Simulation summary

- (110) Ag3Sn surface (Fm-3m), outermost layer Ag3Sn, subsurface Ag3Sn: DFT (r2SCAN) outward relaxation of surface Ag atoms relative to the slab center -0.07 Å, outward relaxation of surface Sn atoms relative to the slab center 0.19 Å
- CuPd2Te6 (P-31m): r2SCAN+rVV10 layer thickness z_max − z_min from atomic coordinates 3.02 Å, monolayer strain on release from the crystal -5.2 %, interlayer d-spacing of the bulk 5.14 Å, shortest interlayer contact 3.32 Å
- DyAl3Cl12 (P3_112), substitutional zirconium impurity at the dysprosium site (ZrDy): r2SCAN+rVV10 with HSE06 band edges number of unpaired non-4f electrons (q = +1) 0.00, number of unpaired non-4f electrons (q = 0) 1, number of unpaired non-4f electrons (q = -1) 2
- schafarzikite-type MgSb2O4, substitutional aluminum impurity at the magnesium site (AlMg): hybrid DFT (HSE06) donor level (+1/0) above E_v 3.27 eV, donor level (+1/0) below E_c 0.15 eV
- BaYCuSe3 (Cmcm), yttrium-on-barium antisite (YBa): r2SCAN+rVV10 with HSE06 band edges (remark: further charges may be stable) donor level (+1/0) above E_v 1.74 eV, donor level (+1/0) below E_c 0.04 eV
- (100) β-Mn-type Mo3Co2N surface, outermost layer Mo, subsurface Co: DFT (r2SCAN) electron work function 4.35 eV
- Bi6SiTe10 (R-3m), tellurium vacancy (VTe), 6c site (0, 0, 0.18): r2SCAN+rVV10 with HSE06 band edges (remark: further charges may be stable; By its imaginary polar vibration the perfect crystal would distort at 0 K, and these numbers are for the undistorted form) ZPL of the conduction-band-to-defect transition (initial charge state +1) 0.70 eV, relaxation energy E_rel (electron capture, initial charge +1) 0.25 eV, average phonon energy ⟨ħω⟩ for electron trapping at a defect of charge +1 10 meV, lower bound on the HR factor for electron capture at charge +1 24.7, classical ΔE_b for nonradiative electron capture at charge +1 0.20 eV, emission peak energy for radiative electron capture in charge state +1 0.45 eV
- cubic scandium sesquioxide, silicon–zirconium defect pair (SiSc–ZrSc): hybrid DFT (HSE06) double acceptor level (-1/-2) above E_v 5.42 eV, double acceptor level (-1/-2) below E_c 0.28 eV